Computed values

BaIn3Al [I4mm] was studied in r2SCAN, where its occupation n_5p per Ba atom equals 6.0, its occupied Ba 5p band center relative to the Fermi level equals -14.15 eV, its occupation n_5s per In atom equals 1.1, its occupied In 5s band center relative to the Fermi level equals -5.70 eV, its occupation n_5p per In atom equals 2.2 and its occupied In 5p band center relative to the Fermi level equals -2.91 eV.

Ag4Zn2Ga [Cmmm] was studied in r2SCAN, where its C11 equals 114 GPa, its C12 equals 92.0 GPa, its C13 equals 69.1 GPa, its C22 equals 120 GPa, its C23 equals 79.8 GPa and its C33 equals 115 GPa.

MoCl3 [P-31c] was studied in r2SCAN+U+rVV10, where its electron effective mass m* equals 17.00 m_0.

Within r2SCAN, La2Rh2Sn [P4/mbm] is found to have a g(EF) of 0.56 per eV per atom.

Within r2SCAN+rVV10, CsPaTe2Cl [P2_1/m] is found to have an electron mass parallel to the b-axis of 11 m_0.

Within r2SCAN, CoAu3Zn4 [P4/mmm] is found to have a Co 3d partial density of states at the Fermi level per eV per Co atom of 0.47, an Au 5d partial density of states at the Fermi level per eV per Au atom of 0.056 and a Zn 3d partial density of states at the Fermi level per eV per Zn atom of 0.007.

Within r2SCAN, LaY14Sc [P4/mmm] is found to have a La magnetic moment of -0.04 μ_B and a Sc magnetic moment of 0.72 μ_B.

Hf2VSi2 [P4/mbm] was studied in r2SCAN, where its total DOS at the Fermi energy calculated with SOC equals 0.45 per eV per atom and its cohesive energy with SOC equals 5.97 eV atom⁻¹.

Within r2SCAN+U, Rb2NaNi2F7 [I4/mmm] is found to have an E_hull of 44 meV atom⁻¹ and a crystallographic density Dx of 4.25 g/cm³.

Li2CoSiO4 [Pna2_1] was studied in r2SCAN+U, where its occupation n_3d per Co atom equals 7.2, its occupied Co 3d band center relative to the valence band maximum equals -2.36 eV, its occupation n_3p per Si atom equals 0.9, its occupied Si 3p band center relative to the valence band maximum equals -4.77 eV, its occupation n_2p per O atom equals 5.3 and its occupied O 2p band center relative to the valence band maximum equals -3.18 eV.

Mg3Pd [Pnma] was studied in r2SCAN, where its ρ × λ (worst axis) equals 15.3 ×10⁻¹⁶ Ω m².

CeW2Si2C [P4/mmm] was studied in r2SCAN, where its occupation n_3p per Si atom equals 2.8, its occupied Si 3p band center relative to the Fermi level equals -3.83 eV, its occupation n_2p per C atom equals 3.2 and its occupied C 2p band center relative to the Fermi level equals -4.69 eV.

Within r2SCAN, LaPd4Ag2 [I4/mmm] is found to have a reflectance at 450 nm of 48 %, a reflectance at 550 nm of 49 %, a reflectance at 633 nm of 51 % and a reflectance at 650 nm of 51 %.

Within r2SCAN, Sc6PdZn5 [Cmmm] is found to have an imaginary part of the interband dielectric function at 0.5 eV of 49, an imaginary part of the interband dielectric function at 0.75 eV of 26, an imaginary part of the interband dielectric function at 1 eV of 14, an imaginary part of the interband dielectric function at 1.25 eV of 14, an imaginary part of the interband dielectric function at 1.5 eV of 17 and an imaginary part of the interband dielectric function at 2 eV of 14.

Within r2SCAN, Fe2HfIn [Pmma] is found to have a main component Vzz of the EFG tensor at Hf of 12.8 ×10²¹ V/m², a Hf quadrupolar asymmetry parameter ηQ of 0.10, a size of the Hf NMR quadrupolar coupling CQ of 1043 MHz, a frequency of the uppermost Hf NQR line of 223 MHz, a main component Vzz of the EFG tensor at In of 6.95 ×10²¹ V/m² and an In quadrupolar asymmetry parameter ηQ of 0.47.

KNaZnTe2 [C2/c] was studied in r2SCAN+rVV10, where its size of the Na NMR quadrupolar coupling CQ equals 0.811 MHz, its frequency of the uppermost Na NQR line equals 0.426 MHz, its main component Vzz of the EFG tensor at Zn equals -2.17 ×10²¹ V/m², its Zn quadrupolar asymmetry parameter ηQ equals 0.51, its size of the Zn NMR quadrupolar coupling CQ equals 6.40 MHz and its frequency of the uppermost Zn NQR line equals 1.84 MHz.